DFT results

crystal; symmetry; system; theory; activation energy for oxygen migration in all three dimensions by the vacancy mechanism, from a machine-learned interatomic potential [eV]
La2NiHfO6; P2_1/c, No. 14; ion: O, by: vacancy, directions: 3; a learned potential (on structures that it relaxed and DFT didn't); 1.14
orthorhombic LaYO3; -; ion: O, by: vacancy, directions: 3; a learned potential (on structures that it relaxed and DFT didn't); 0.57